HSE06 hybrid DFT predicts that interstitial H near the interface of orthorhombic HfO2(100) on amorphous SiO2 (4.0 Å into the orthorhombic HfO2 from interface 2, bonded to 1 O at charge +1, bonded to 3 Hf at charge -1) (remark: one site in one model; a metastable level; the H stays a proton, with its electrons on the stack's own atoms; this method missed its lab check; includes rebonding) has a vertical level above valence band of orthorhombic HfO2 (charge -1 to 0) of 0.74 eV, a relaxation energy after the vertical transition (charge -1 to 0) of 2.02 eV and a mass-weighted displacement ΔQ between the charge states (0/-1) of 8.4 amu^½ Å.